{"compound": "amorphous oxide of In and Ga in the atomic ratio 1:2", "system": "O atom (bonded to 1 In and 2 Ga; 2.70 Å from the defect) at interstitial H (charge -1; as a hydroxyl; nearest metals Ga at 2.4 Å, In at 2.5 Å, In at 2.8 Å, Ga at 2.9 Å and Ga at 3.0 Å)", "method": "DFT-r2SCAN", "remark": "not checked against measurements; a learned potential made the glass; it may ionize in a larger cell; metals trap two of the electrons, and in HSE06 such forms are almost never as stable as charge +1; without the cell's charged background, about 0.2 eV higher per unit of positive charge; with the core hole its sign may differ", "initial-state O 1s binding-energy shift (relative to its element's mean in the defect-free film) [eV]": -0.17, "initial-state O 1s binding-energy shift (relative to the same atom without the defect) [eV]": 0.04}
{"compound": "amorphous mixed oxide of indium, gallium and zinc in the atomic proportions 4:1:1", "system": "O atom (bonded to 3 In and 1 Ga at 1.93 to 2.30 Å), quenched, defect-free, sample ID 1", "method": "HSE06 on r2SCAN geometries", "remark": "such values missed their lab check; a learned potential made the glass; the sign means little, as η is near 1", "quadrupole coupling C_Q of ¹⁷O [MHz]": 1.73}
{"compound": "MoO2(C2H5)F* → MoO2(C2H4)F* + H* on Mo(110)", "method": "RPBE//rev-vdW-DF2", "activation barrier from the adsorbed reactant [eV]": 0.72}
{"compound": "Pd9Hf5P7", "space_group": "Amm2", "system": "relaxed using the r2SCAN functional, a the shortest axis and b the longest", "method": "r2SCAN with spin–orbit coupling + Boltzmann transport with a constant mean free path", "remark": "not checked against measurements", "transverse orbital magnetoresistance Δρ/ρ (averaged over three axes, with field times mean free path at 100 T nm) [%]": 3.1, "transverse orbital magnetoresistance Δρ/ρ (averaged over three axes, with field times mean free path at 1000 T nm) [%]": 69, "longitudinal orbital magnetoresistance Δρ/ρ (averaged over three axes, with field times mean free path at 100 T nm) [%]": 1.2, "longitudinal orbital magnetoresistance Δρ/ρ (averaged over three axes, with field times mean free path at 1000 T nm) [%]": 24}
{"compound": "α-cristobalite SiO2(101) with 2.4 OSiMe3 and 2.4 OH per nm²", "system": "surface O atom (bonded to H and Si, and to Ta of the adsorbate; 3.3 Å below the adsorbate-free surface's top heavy atom) beside intact adsorbed TaCl5, coverage 0.61 per nm²", "method": "PBEsol ΔSCF on r2SCAN+rVV10 geometries", "remark": "its lab check passed, but had no case like this; one of several forms of this termination", "core-level O 1s binding energy (from the vacuum level of the adsorbate-free surface, calibrated to one measured line) [eV]": 538.67, "core-level O 1s binding-energy shift (relative to the substrate's own line) [eV]": 1.45}
{"compound": "missing O atom near the interface of amorphous ZrO2 with amorphous SiO2", "system": "2.7 Å deep in the a-ZrO2 layer measured from interface 1, bonded to 3 Zr", "method": "DFT-r2SCAN", "remark": "one site in one model; shallow levels aren't counted; includes a wider rearrangement of the stack; a lower structure may be missing", "stable charge with the Fermi level at the VBM of amorphous ZrO2 [e]": 2, "stable charge with the Fermi level at the CBM of amorphous ZrO2 [e]": 0.00}
{"compound": "Nb3S4", "space_group": "P63/m", "system": "geometry optimized at the r²SCAN level", "method": "r2SCAN with spin–orbit coupling", "ballistic conductance per area (across the (0001) plane) [×10¹⁵ S/m²]": 0.305, "ballistic conductance per area (across the (10-10) plane) [×10¹⁵ S/m²]": 0.0991, "ballistic conductance per area (across the (11-20) plane) [×10¹⁵ S/m²]": 0.0993, "ballistic conductance per area (across the (10-11) plane) [×10¹⁵ S/m²]": 0.284}
{"compound": "the gas-phase reaction GaMe(NMe2)2 → GaMe(NMe2) + NMe2", "method": "CCSD(T)//PBE0-D3(BJ)", "remark": "not checked against measurements", "bond dissociation enthalpy at 298 K [kJ/mol]": 322.5}
{"compound": "Ir", "space_group": "Fm-3m", "system": "F on Ir's site", "method": "DFT-r2SCAN", "relaxation volume (216-site supercell) [Å³]": -1.4, "distance from the defect atom to the nearest Ir atom [Å]": 2.35, "displacement of the F defect atom from the center of its site [Å]": 0.55, "Bader charge of the F defect atom [e]": -0.66}
{"compound": "clean AlN(10-10) surface", "system": "reaction SiH4(g) → SiH3* + H* (dissociative adsorption; SiH3 goes to the N atom and H to the Al atom) at two bonded surface atoms (bare Al and bare N), 1.23 nm² surface cell", "method": "transition-state theory on ωB97M-V//r2SCAN+rVV10", "remark": "r2SCAN+rVV10 missed its lab check on barriers", "log10 of the rate of crossing the barrier in s⁻¹ (from the gas at 1 Torr, per free site, 1100 °C)": 4.2, "log10 of the rate of crossing the barrier in s⁻¹ (from the gas at 1 Torr, per free site, 1350 °C)": 4.0, "log10 of the rate of crossing the barrier in s⁻¹ (from the gas at 1 Torr, per free site, 1600 °C)": 4.0, "log10 of the rate constant of crossing the barrier in s⁻¹ (from the adsorbed state, 1100 °C)": 11.6, "log10 of the rate constant of crossing the barrier in s⁻¹ (from the adsorbed state, 1350 °C)": 11.7}
{"compound": "antipolar Pbca phase of ZrO2 with 6.25% Ge substitution on the cation sublattice", "system": "epitaxially strained to the (111) plane of the polar phase at +3% biaxial strain, in its own lowest-energy orientation, single Zr30Ge2O64 SQS", "method": "HSE06 on r2SCAN+rVV10 geometries", "remark": "not checked against measurements", "calculated band gap (counting any defect levels) [eV]": 4.93}
{"compound": "Ga vacancy near the interface of Al2O3 on GaN(0001)", "system": "depth 6.1 Å in GaN, interface 1 = Ga-polar (0001) GaN meeting Al2O3, 4 N nearest neighbours", "method": "TASK", "remark": "one site in one model; shallow levels aren't counted; the defect moves or rebonds away from this site", "stable charge with the Fermi level at the VBM of GaN [e]": 3, "stable charge with the Fermi level at the CBM of GaN [e]": -3}
{"compound": "amorphous mixed oxide of indium, gallium and zinc in the atomic proportions 3:1:2", "system": "Zn atom (bonded to 4 O; 3.70 Å from the defect) at an O vacancy (charge +2; the missing O was bonded to 1 In, 1 Ga and 2 Zn; nearest metals Ga at 1.9 Å, In at 2.4 Å, Zn at 2.4 Å, Zn at 2.9 Å and Zn at 3.0 Å)", "method": "DFT-r2SCAN", "remark": "such values missed their lab check; a learned potential made the glass; includes a lasting rearrangement of the glass", "quadrupole coupling C_Q of ⁶⁷Zn [MHz]": 17.0, "field-gradient asymmetry η": 0.62}
{"compound": "wurtzite GaN with Ca on 8.33% of the cation sites and Hf on 8.33% of the cation sites", "system": "(0001) film at +2% biaxial strain, one quasi-random Ga40Ca4Hf4N48 cell, single domain", "method": "r2SCAN+rVV10", "remark": "not checked against measurements", "piezoelectric constant e33 [C/m²]": 1.51, "piezoelectric constant e31 [C/m²]": -0.31, "piezoelectric constant e15 [C/m²]": -0.20, "piezoelectric constant e31,f of a clamped film [C/m²]": -0.88}
{"compound": "product complex for the gas-phase abstraction reaction WOCl4 + SiH3 → WOCl3 + SiH3Cl", "system": "total electron spin 1/2", "method": "PW6B95-D3(BJ)//ωB97X-D3(BJ)", "remark": "not checked against measurements; strong spin-orbit coupling is left out", "enthalpy at 298 K relative to the separated reactants [kJ/mol]": -204.8}
{"compound": "GaN", "system": "S incorporated on the N sublattice, 1×10²⁰ cm⁻³ of defects in the +1 charge state, neglecting phonon-carrier scattering", "method": "PBEsol (partly with r2SCAN force constants) + T-matrix and Boltzmann transport", "remark": "the same calculation in r2SCAN missed its lab check on dopants that give free carriers; the defect's scattering is probably a little low", "mean phonon-defect scattering rate (1 THz) [ns⁻¹]": 0.023, "mean phonon-defect scattering rate (1.5 THz) [ns⁻¹]": 0.15, "mean phonon-defect scattering rate (2 THz) [ns⁻¹]": 0.64, "mean phonon-defect scattering rate (3 THz) [ns⁻¹]": 11, "mean phonon-defect scattering rate (4 THz) [ns⁻¹]": 76, "mean phonon-defect scattering rate (6 THz) [ns⁻¹]": 37}
{"compound": "non-crystalline SiBCN with 8 atom % H (represented by Si28B24N54C8H10)", "system": "reaction Si-C + H2O → Si-OH + H-C of one molecule with one Si-C bond, at one Si–C bond (1.82 Å) chosen for its low-lying transition state, where the attacked Si has 3 N and 1 C neighbors and the leaving C has 1 B and 2 Si, at 106° and 133° to the bond", "method": "r2SCAN+rVV10", "remark": "this method missed its lab check on reaction energies; the glass is a bond-switching model; other bonds change too; this glass's gap and easiest reactions may be those of defects; the attacked bond doesn't fully break; counted from a lower form of the glass", "reaction energy (from the free gas and the empty glass, negative if favourable) [eV]": -0.89}
{"compound": "AlNi", "space_group": "Pm-3m", "system": "free-standing (100) nanofilm (thickness 1.29 nm), thickness 9 atomic layers, two Al-terminated surfaces, plus an ordered top-side H adlayer, areal density 6.1 at./nm²", "method": "DFT-r2SCAN", "remark": "this method missed its lab check on elements' work functions", "work function (mean of the top and bottom faces) [eV]": 4.42}
{"compound": "MoP", "space_group": "P-6m2", "system": "free-standing 0.48 nm diameter [0001] nanowire, 4 atoms per repeat, as Mo2P2", "method": "PBEsol on rescaled r2SCAN geometries", "remark": "not checked against measurements; partly reconstructed from the ideal cut", "excess energy over the bulk crystal (0 K) [eV/atom]": 1.773, "excess energy per nominal surface area (0 K) [J/m²]": 2.40}
{"compound": "t-phase ZrO2 (space group P42/nmc) with 6.25 cation% Ce", "system": "epitaxially strained to the (001) plane of the polar phase at -3% biaxial strain, in its own lowest-energy orientation, single Zr30Ce2O64 SQS", "method": "r2SCAN+rVV10", "mean Born effective charge of Ce [e]": 5.43, "mean Born effective charge of Zr [e]": 5.48, "mean Born effective charge of O [e]": -2.74}
{"compound": "sphalerite-type GaN with Ca and Zr occupying 12.5% and 12.5% of the cation sublattice, respectively", "system": "fully relaxed, single Ga36Ca6Zr6N48 SQS", "method": "DFT (LDA)", "remark": "the same calculation in HSE06 missed its lab check", "calculated band gap (counting any defect levels) [eV]": 1.44}
{"compound": "CH2CHCCH* → CHCHCCH* + H* on Ru(10-11)", "method": "RPBE//rev-vdW-DF2", "activation barrier from the adsorbed reactant [eV]": 0.32, "energy of the transition state relative to the gas-phase reactant [eV]": -2.46}
{"compound": "first intermediate in the aqueous cleavage of the Si-N bond of Si(NH2)2F-NHSiH3 (a cluster model of silicon nitride) by HF2⁻ with NH4⁺", "system": "3 further explicit waters, etchant at 1 mol/L, its parts already together, associative path; at this point: adduct", "method": "ωB97M-V/SMD//B3LYP-D4", "Si-N Wiberg bond order (bond to the leaving group)": 0.78, "intrinsic atomic orbital charge on the central Si [e]": 1.86, "intrinsic atomic orbital charge on the leaving N [e]": -1.18}
{"compound": "the gas-phase reaction [Mo(NEtMe)4]2 → 2 Mo(NEtMe)4", "method": "ωB97M(2)//PBE0-D3(BJ)", "remark": "not checked against measurements; the dimer is a loose pair", "dissociation enthalpy at 298 K [kJ/mol]": 27.8}